PET-OMat-S (machine-learned potential) gives CaMoS2Cl [I-4m2] a K0 of 57 GPa.

GGA-PBE gives Al6As2PSb3 [P31m] a K0 of 58 GPa.

GGA-PBE predicts that Na2AlInSi4O12 [C2] has a K0 of 105 GPa.

Measurements on HfC (Fm-3m) find a bulk modulus of 241 GPa (298 K). PET-OMAD-S (machine-learned potential) gives B1 hafnium monocarbide a K0 of 227 GPa.

PET-OMat-S+D3(BJ) (machine-learned potential) gives Cs2Rb2WSeO6 [P3] a K0 of 20 GPa.

GGA-PBEsol gives RuAsP [Pmn21] a K0 of 186 GPa.

GGA-PBEsol predicts that MnNiAs2O6 [R3m] has a K0 of 106 GPa.

r²SCAN gives scandium aluminum indium nitride (ScAl2InN4) [Pmmm] a K0 of 227 GPa.

r²SCAN predicts that Na3TlTe3 [Pm-3m] has a K0 of 24 GPa.

rigid-ion Morse (force field) predicts that Zn2SnSiO6 [R-3] has a K0 of 122 GPa.

PET-MAD-S 1.6 (machine-learned potential) predicts that Al3Ga2P4Sb [Cm] has a K0 of 72 GPa.

MACE-MPA-0 (machine-learned potential) gives indium aluminum gallium arsenide (In9Al2GaAs12) [Cm] a K0 of 54 GPa.